First-principles data

According to r²SCAN, monoclinic CaRu2S4O2 in C2, #5 (remark: doubtful: it includes the strain energy of another functional's geometry) has an energy relative to the composition-weighted average of CaRu2O6 and CaRu2S6 in their P-31m forms of 110.4 meV atom⁻¹.